| Crystal | Space group | System | Theory | Remark | Result |
|---|---|---|---|---|---|
| hexagonal Hf2 S1 | P6_3/mmc | Ta at the Hf position, 1 out of 16 | DFT (PBE) | - | substitution energy E_sub 1.0 eV |
| tetragonal Co1 Ni1 Si4 | P4/mmm | - | PET-OMat-S (machine-learned potential) | - | volume per atom 13 Å3/atom |
| hexagonal Mn1 Sb1 | P6_3/mmc | (11-20) slab, film thickness 6.0 Å | DFT (PBEsol) | - | surface energy 1.2 J/m² |
| monoclinic ordered GeS0.5Te0.5 | Cm | (010) slab, film thickness 4.0 Å | DFT (PBEsol) | - | calculated Eg 0.8 eV |
| Ga6PAs5 | P3m1 | Si substituting for Ga (site 4 of 6), 1 in 18 | DFT (PBE) | doubtful | M_tot per cell 0.408 μ_B; maximum local spin moment 0.030 μ_B |
| monoclinic Ge1 Hf1 O8 Ti1 Zr1 | P2 | - | hybrid DFT (HSE06) | - | calculated Eg 4.6 eV |
| Ta2Nb4N3 | C2/m | - | PET-OMAD-S (machine-learned potential) | - | volume per atom 13 Å3/atom |
| monoclinic Al5 As3 In1 P3 | Pm | - | PET-OMAD-S (machine-learned potential) | - | isotropic aggregate VP 5.843 km s⁻¹; S-wave velocity of the polycrystalline material 3.199 km s⁻¹; Debye temperature from elastic constants 376.7 K |
| trigonal Al1 Ga2 Sb3 | P3m1 | (11-20) slab, film thickness 8.8 Å | DFT (PBE) | - | E_vac − E_CBM 3.9 eV |
| monoclinic S1 Se2 Te2 Zn5 | Cm | - | GLLB-SC | - | calculated Eg 1.6 eV |
| monoclinic ordered Hf0.5Zr0.5O2 | Pc | - | hybrid DFT (HSE06) | doubtful: it includes the strain energy of another functional's geometry | mixing enthalpy with respect to P21/c HfO2 and P21/c ZrO2 1.045 meV/atom |
| tetragonal Ca2 Ge1 | I4/mmm | biaxially strained by +1.5% in the (001) plane | DFT (PBE) | - | a 5.174 Å; c 7.184 Å |
| orthorhombic Ba1 Si1 | Cmcm | (100) slab, film thickness 9.9 Å | r²SCAN+SOC | doubtful: it includes the strain energy of another functional's geometry | surface energy 0.8 J/m² |
| rhombohedral Cd1 S3 Se1 Zn3 | R3m | - | DFT (PBEsol) | - | incompressibility 70 GPa |
| monoclinic ordered GaSe0.25S0.75 | Cm | isolated sheet, layer count 1 | PBEsol+D3 | - | cleaving energy 0.4 J/m² |
| tetragonal I1 Sc1 Se2 Sn1 | I-4m2 | In at the Sn position, 1 out of 5 | DFT (PBEsol) | doubtful: it includes the strain energy of another functional's geometry | substitution energy E_sub 0.1 eV |